Calculated properties

| formula | case | method | remark | shortest bond length Ga-O [Å] | longest bond length Ga-O [Å] | bond length Ga-C (to the adsorbate) [Å] |
|---|---|---|---|---|---|---|
| clean (010) surface of β-Ga2O3 | surface Ga atom (bonded to 3 O, and to C of the adsorbate; 0.3 Å above the adsorbate-free surface's top heavy atom) beside reacted AlMe2(OiPr) (split into C4H10AlO (on Ga and O) and CH3 (on Ga)), adsorbed at a surface density of 0.73 × 10¹⁴ per cm² | r²SCAN+rVV10 | the surface is metastable, as it has a lower form; other products may be lower | 1.91 | 1.93 | 1.94 |